Simulation summary

atomic I adsorbed on Ni/Si-terminated NiSi(111) precovered with 0.6 iPr-dad per nm², 1.54 nm² cell, iPr-dad: 1,4-diisopropyl-1,4-diazabutadiene; rev-vdW-DF2; net Bader charge on the adsorbate: -0.48 e; work function change on adsorption: 0.16 eV; highest harmonic wavenumber of the adsorbate: 125 cm-1
amorphous SiO2 with 2.1 OSiMe3 and 2.1 OH per nm², etch step (*O)3Si(OSi(CH3)3) + HF(g) + NH3(g) → (*O)2SiF(OSi(CH3)3) + *OH + NH3(g) (HF breaking the Si-O back bond, with NH3 as the proton's relay), at the Si that starts bonded to O at 1.59, O at 1.61, O at 1.65 and O at 1.65 Å, whose 1.61 Å bond breaks, 1.45 nm² cell; r2SCAN+rVV10 (remark: one patch of a glass that a learned potential made; one site of one small amorphous model); length of the new Si-F bond in the product: 1.57 Å; length of the new O-H bond in the product: 0.96 Å